First-principles data

Mn5InAl4 in P4/mmm by MACE-MPA-0 (machine-learned potential) (remark: without LO-TO splitting) => highest Γ-point phonon frequency 283 cm^-1
Fe$_2$CoPt$_3$ intermetallic in P2/m by EAM (force field) (remark: without LO-TO splitting) => highest Γ-point phonon frequency 239 cm^-1
InGaSeTe in R3m by r2SCAN+D3(BJ) (remark: without LO-TO splitting) => highest Γ-point phonon frequency 258 cm^-1
naphthalene (C$_{10}$H$_8$), at p = 1 GPa by r2SCAN+D3(BJ) (remark: without LO-TO splitting) => highest Γ-point phonon frequency 3205 cm^-1
Ti$_4$AlPbC$_2$ (titanium aluminum lead carbide) in P$\bar{6}$m2 by PET-OMat-S (machine-learned potential) (remark: without LO-TO splitting) => highest Γ-point phonon frequency 625 cm^-1
rhombohedral RhCu$_2$Cl$_6$ in R$\bar{3}$ by rVV10 (remark: without LO-TO splitting) => highest Γ-point phonon frequency 301 cm^-1
Ti$_4$AgAl$_5$ intermetallic in P4/mmm by EAM (force field) (remark: without LO-TO splitting) => highest Γ-point phonon frequency 285 cm^-1
WRh$_2$ intermetallic in I4/mmm by HSE06 (remark: without LO-TO splitting) => highest Γ-point phonon frequency 228 cm^-1
MnZn$_3$Pt$_{12}$ intermetallic in Im$\bar{3}$m by PBEsol (remark: without LO-TO splitting) => highest Γ-point phonon frequency 210 cm^-1
Y$_2$Co$_5$Sb$_2$ (yttrium cobalt antimonide) in P4/mmm by r2SCAN (remark: doubtful; without LO-TO splitting) => highest Γ-point phonon frequency 260 cm^-1
MgZnS$_2$ (magnesium zinc sulfide) in P$\bar{4}$m2, +1.5% biaxial strain in (001), no Poisson relaxation by SevenNet-l3i5 (machine-learned potential) (remark: without LO-TO splitting) => highest Γ-point phonon frequency 324 cm^-1
Al$_3$Cu$_2$CoHfScLi in Pm by PET-OMat-S (machine-learned potential) (remark: without LO-TO splitting) => highest Γ-point phonon frequency 365 cm^-1
tetragonal AuMn$_2$CrN in P4/mmm by PET-OMat-S (machine-learned potential) (remark: without LO-TO splitting) => highest Γ-point phonon frequency 584 cm^-1
MnCo4Pd in P3m1 by PET-OMat-S (machine-learned potential) (remark: without LO-TO splitting) => highest Γ-point phonon frequency 280 cm^-1
Au$_4$In$_3$Sn$_2$Sb (gold indium tin antimonide) in P3m1 by SevenNet-l3i5 (machine-learned potential) (remark: without LO-TO splitting) => highest Γ-point phonon frequency 118 cm^-1
Pd$_5$ZnBi intermetallic in P4/mmm by PET-MAD-S 1.6 (machine-learned potential) (remark: without LO-TO splitting) => highest Γ-point phonon frequency 211 cm^-1
Pt2NiAgCo8 in P2/m by MACE-MPA-0 (machine-learned potential) (remark: without LO-TO splitting) => highest Γ-point phonon frequency 245 cm^-1
Pb3Hg2Se2Te3 in Immm by MACE-MPA-0 (machine-learned potential) (remark: without LO-TO splitting) => highest Γ-point phonon frequency 127 cm^-1
NaNCO in R3m, biaxially strained by +1.2% in the (0001) plane by PBEsol (remark: without LO-TO splitting) => highest Γ-point phonon frequency 2262 cm^-1
RuCu$_4$Au$_4$ intermetallic in I4/mmm by SevenNet-l3i5 (machine-learned potential) (remark: doubtful: it relaxed to a cell whose proportions differ from the given one's by over 8%; without LO-TO splitting) => highest Γ-point phonon frequency 159 cm^-1
C$_2$H$_{12}$Ga$_2$N$_2$ in P2$_1$/c, at p = 2 GPa by rVV10 (remark: without LO-TO splitting) => highest Γ-point phonon frequency 3302 cm^-1
La$_4$Pd$_5$In intermetallic in P4/mmm by SevenNet-l3i5 (machine-learned potential) (remark: without LO-TO splitting) => highest Γ-point phonon frequency 129 cm^-1
Co3Fe2Pt in P3m1 by MACE-MPA-0 (machine-learned potential) (remark: without LO-TO splitting) => highest Γ-point phonon frequency 232 cm^-1
Fe$_5$BPb$_2$ in I4/mcm by PET-OMat-S (machine-learned potential) (remark: without LO-TO splitting) => highest Γ-point phonon frequency 506 cm^-1
Zr$_3$SnS$_4$Se$_4$ in P3m1 by GFN1-xTB (tight binding) (remark: doubtful: it relaxed to a cell whose proportions differ from the given one's by over 8%; without LO-TO splitting) => highest Γ-point phonon frequency 317 cm^-1
AlGa$_2$N$_3$ (aluminum gallium nitride) in Cmc2$_1$ by PBEsol (remark: without LO-TO splitting) => highest Γ-point phonon frequency 704 cm^-1
AgInSn intermetallic in F$\bar{4}$3m by PET-OMat-S (machine-learned potential) (remark: without LO-TO splitting) => highest Γ-point phonon frequency 118 cm^-1
BiBaSe$_2$F in P4/nmm by SevenNet-0 (machine-learned potential) (remark: without LO-TO splitting) => highest Γ-point phonon frequency 264 cm^-1
La$_2$AsTe in Cmme by PBEsol (remark: without LO-TO splitting) => highest Γ-point phonon frequency 175 cm^-1
Ru$_2$Te$_3$ (ruthenium telluride) in R$\bar{3}$ by SevenNet-0 (machine-learned potential) (remark: without LO-TO splitting) => highest Γ-point phonon frequency 176 cm^-1
Ag$_3$In$_4$ intermetallic in C2/m by SevenNet-0 (machine-learned potential) (remark: without LO-TO splitting) => highest Γ-point phonon frequency 149 cm^-1
C$_8$H$_4$N$_2$Se$_2$ in P2$_1$/c, at p = 1 GPa by rVV10 (remark: without LO-TO splitting) => highest Γ-point phonon frequency 3132 cm^-1